optB86b-vdW gives AuPtZn2 (P4/mmm, no. 123) a density of states within about 0.4 eV of the Fermi level of 0.293 states/eV per atom.

TM gives Ca3NbO4 (P2/c, no. 13) (on the lattice of Ca3VO4) a density of states within about 0.4 eV of the Fermi level of 0.206 states/eV per atom.

HISS gives B2La2NiPtRh4 (I4/mmm, no. 139) a density of states within about 0.4 eV of the Fermi level of 0.120 states/eV per atom, a highest zone-centre vibration of the computed cell of 612.2 cm⁻¹ and an energy of mixing from LaRh2PtB and LaRh2NiB in the P4/mmm structure of -2.232 meV/atom.

WC gives Hf4Nb4NiPd3 (I4mm, no. 107) a density of states within about 0.4 eV of the Fermi level of 0.786 states/eV per atom.

r2SCAN+SOC predicts that CdGeSiSrZn (C2, no. 5) has a density of states within about 0.4 eV of the Fermi level of 0.211 states/eV per atom.

PBEsol predicts that Ga2Po4Sr (I422, no. 97) has a density of states within about 0.4 eV of the Fermi level of 0.101 states/eV per atom and a highest zone-centre vibration of the computed cell of 195.3 cm⁻¹.

PBEsol+SOC predicts that FeMn2Ti3 (P4/mmm, no. 123) has a density of states within about 0.4 eV of the Fermi level of 0.915 states/eV per atom, a largest spin moment on one atom of 0.698 μB and a largest orbital moment on one atom, in size of 0.012 μB.

PBEsol gives Ba3In4N4Sr (I4mm, no. 107) a density of states within about 0.4 eV of the Fermi level of 0.231 states/eV per atom, a shear modulus (Hill average) of 27.50 GPa, a Young's modulus (Hill average) of 70.78 GPa, a highest zone-centre vibration of the computed cell of 565.6 cm⁻¹, an energy of mixing from SrInN and BaInN in the P4/nmm structure of 12.44 meV/atom and a Poisson's ratio (Hill average) of 0.287.

OFR2 gives CSi3Ta8 (P422, no. 89) a density of states within about 0.4 eV of the Fermi level of 0.523 states/eV per atom.

r2SCAN+rVV10 gives Al3IrMg2 (P6_3/mmc, no. 194) a density of states within about 0.4 eV of the Fermi level of 0.373 states/eV per atom.

r2SCAN predicts that As3In4N (Pm-3m, no. 221) has a density of states within about 0.4 eV of the Fermi level of 0.470 states/eV per atom and a highest zone-centre vibration of the computed cell of 210.2 cm⁻¹.

HSE06 gives Cu3HfSe4 (P-43m, no. 215) a density of states within about 0.4 eV of the Fermi level of 0.653 states/eV per atom.